DFT results

Task: estimate the r2SCAN result for a (110) slab of titanium tantalum carbide Ti4TaC5 [#87] (terminated by TiC over TiC and TaC).
Answer: outer atoms move out from slab middle (Ti) -0.15 Å and outer atoms move out from slab middle (C) -0.06 Å

Q: What does r²SCAN+U give for a random solid solution of Zn(V0.25Cr0.75)2O4 [#227]?
A: The volume is 10 Å³ per atom.

Q: What does HSE06 give for the (001) triclinic CuWO4 surface [#2] (terminated by O over CuO, from the bulk band edges)?
A: The electron affinity is 4.6 eV.

Q: What does r²SCAN+rVV10 give for the (110) ordered GaSb0.25As0.75 surface [#215] (terminated by Ga2SbAs over Ga2As2, from the bulk band edges)?
A: The electron affinity is 4.5 eV.

Q: What does HSE06 give for Mg on Si's site next to interstitial F in α-quartz SiO2 [P3221] (remark: Mg_Si–F_i(+2) can rearrange into a lower defect; the host may rearrange around Mg_Si–F_i(+2); Mg_Si–F_i(+1) can rearrange into a lower defect; the host may rearrange around Mg_Si–F_i(+1); Mg_Si–F_i can rearrange into a lower defect)?
A: The transition level above valence band (+2/+1) is 0.48 eV and the transition level below conduction band (+2/+1) is 7.30 eV.

Q: What does r2SCAN give for a (100) slab of manganese niobium vanadium selenide MnNbVSe4 [#8] (terminated by half a plane of Mn over Se, Se and V and, on the other side, terminated by half a plane of Mn over Se, Se and Nb)?
A: The mean surface energy is 0.51 J/m² and the mean tensile surface stress averaged over directions is -0.4 N/m.

Task: estimate the r2SCAN result for the gallium vanadium oxide GaV2O5 [#2].
Answer: nearest neighbours (V–O) 1.76 Å and nearest neighbours (Ga–O) 1.80 Å

Task: estimate the r2SCAN result for the (001) ZrAl3-type MgPd3 surface (terminated by 2 Pd over MgPd and, on the other side, terminated by MgPd over 2 Pd).
Answer: mean surface energy 1.60 J/m² and mean tensile surface stress averaged over directions 1.8 N/m

Task: estimate the r2SCAN result for Ag2CuAsS4 [I-4].
Answer: nearest neighbours (As–S) 2.22 Å, nearest neighbours (Cu–S) 2.28 Å and nearest neighbours (Ag–S) 2.53 Å

Task: estimate the r²SCAN with HSE06 band edges result for V_In in InSbO4 [#14] (in the growth that favours it most).
Answer: formation energy with Fermi level in mid gap 6.64 eV

Q: What does r²SCAN+rVV10 give for the thallium indium protactinium chloride TlIn2PaCl8 [#10]?
A: The exfoliation energy is 9.4 meV/Å², the exfoliation energy is 60 meV/atom and the exfoliation energy without relaxing the layer is 12.4 meV/Å².

Task: estimate the r2SCAN result for neutral V_Si in yttrium cobalt silicide YCo9Si2 [#141] (Si-rich).
Answer: unrelaxed formation energy 3.18 eV and change of net moment 3.4 μB

Q: What does r²SCAN with HSE06 band edges give for Si_Ga in Ga3O3(PO4) [#160] (in the growth that favours it most)?
A: The formation energy with Fermi level at valence band top (charge +1) is -2.62 eV, the formation energy with Fermi level at valence band top (charge 0) is 2.75 eV and the formation energy with Fermi level at valence band top (charge -1) is 8.66 eV.

Task: estimate the r²SCAN+U result for the (110) NaCo2Mo2O10H3 surface [#12] (terminated by Na (out of NaCoH) over O and, on the other side, terminated by H over O, CoH (out of NaCoH) and O).
Answer: mean surface energy 0.55 J/m², filled surface states above valence top 0.14 eV, empty surface states below conduction bottom 0.34 eV and mean tensile surface stress averaged over directions -0.4 N/m

Task: estimate the r2SCAN result for the (201) surface of Y2Au2In [P4/mbm] (ending in Au over Y).
Answer: tensile surface stress averaged over directions 0.8 N/m

Q: What does r²SCAN+rVV10 give for the (10-12) intermetallic BaAgBi surface [#194] (terminated by AgBi over 2 Ba)?
A: The outer atoms move out from slab middle (Ag) is -0.40 Å and the outer atoms move out from slab middle (Bi) is -0.01 Å.

Q: What does r²SCAN with HSE06 band edges give for Cl on O's site in Sr2GeO4 [Pna21] (site 4a at 0.14 0.33 0.61, in the growth that favours it most)?
A: The formation energy with Fermi level at valence band top (charge +1) is -0.84 eV, the formation energy with Fermi level at valence band top (charge 0) is 3.46 eV and the formation energy with Fermi level at valence band top (charge -1) is 7.36 eV.

Q: What does HSE06 give for C7H6CuN4 [Cmcm]?
A: The calculated layer band gap is 3.92 eV.

Q: What does r2SCAN give for the (101) intermetallic YbAg2 surface [#139] (terminated by Ag over Yb)?
A: The outer atoms move out from slab middle (Ag) is -0.25 Å.

Q: What does r2SCAN give for the (100) surface of A15 Nb3Pt [Pm-3n] (ending in half a plane of Nb over Nb2Pt)?
A: The tensile surface stress averaged over directions is 2.9 N/m.

Task: estimate the HSE06 result for interstitial Mg in antifluorite Mg2Sn [Fm-3m] (remark: further charges may be stable).
Answer: transition level above valence band (+2/+1) 0.17 eV, transition level below conduction band (+2/+1) 0.03 eV, transition level above valence band (+1/0) 0.20 eV and transition level below conduction band (+1/0) 0.00 eV

Q: What does HSE06 give for the (10-2) surface of Zn2(BO3)(OH) [P21] (ending in ZnO over Zn, from the bulk band edges)?
A: The electron affinity is 2.7 eV.

Task: estimate the r²SCAN+rVV10 result for a (001) slab of rubidium zinc iodide Rb2ZnI4 [#11] (terminated by Rb over I).
Answer: surface energy 0.3 J/m²

Task: estimate the r²SCAN+rVV10 result for ordered SnTe0.5Se1.5 [#31].
Answer: exfoliation energy 17.7 meV/Å², exfoliation energy 78 meV/atom and layer step in vacuum level 0.25 eV